| formula | symmetry | functional | result |
|---|---|---|---|
| YFeF$_5$ | C2/c | r²SCAN+U | mean Bader basin volume (Y) 12.2 Å³; mean Bader basin volume (Fe) 10.3 Å³; mean Bader basin volume (F) 16.2 Å³ |
| La$_2$PdSn$_2$ | C2/m | r²SCAN | mean Bader basin volume (La) 24.9 Å³; mean Bader basin volume (Pd) 25.2 Å³; mean Bader basin volume (Sn) 31.9 Å³ |
| TaRu7 | P-6m2 | r²SCAN | mean Bader basin volume (Ta) 12.1 Å³; mean Bader basin volume (Ru) 14.3 Å³ |
| TiAlB4 | Immm | r²SCAN | mean Bader basin volume (Ti) 8.4 Å³; mean Bader basin volume (Al) 4.2 Å³; mean Bader basin volume (B) 9.6 Å³ |
| CuZr4S8 | F-43m | r²SCAN | mean Bader basin volume (Cu) 14.3 Å³; mean Bader basin volume (Zr) 12.6 Å³; mean Bader basin volume (S) 27.3 Å³ |
| silicon | Cm | r²SCAN | mean Bader basin volume (Si) 21.4 Å³ |
| SeI3 | C2/m | r²SCAN+rVV10 | mean Bader basin volume (Se) 26.5 Å³; mean Bader basin volume (I) 43.3 Å³ |
| Cs$_5$Sb$_2$Br$_2$ | Cmce | r²SCAN+rVV10 | mean Bader basin volume (Cs) 41.7 Å³; mean Bader basin volume (Sb) 56.2 Å³; mean Bader basin volume (Br) 47.9 Å³ |
| LiHoO$_2$ | P2$_1$/c | r²SCAN | mean Bader basin volume (Li) 3.4 Å³; mean Bader basin volume (Ho) 13.2 Å³; mean Bader basin volume (O) 17.1 Å³ |
| Rb$_2$GaSb$_2$ | Pnma | r²SCAN+rVV10 | mean Bader basin volume (Rb) 31.1 Å³; mean Bader basin volume (Ga) 25.5 Å³; mean Bader basin volume (Sb) 51.4 Å³ |
| YVRh$_2$Bi$_2$ | Pmn2$_1$ | r²SCAN | mean Bader basin volume (Y) 15.8 Å³; mean Bader basin volume (V) 12.6 Å³; mean Bader basin volume (Rh) 22.6 Å³; mean Bader basin volume (Bi) 28.4 Å³ |
| Ca$_3$Ni$_2$Si$_3$ | Cmcm | r²SCAN | mean Bader basin volume (Ca) 14.2 Å³; mean Bader basin volume (Ni) 18.8 Å³; mean Bader basin volume (Si) 24.9 Å³ |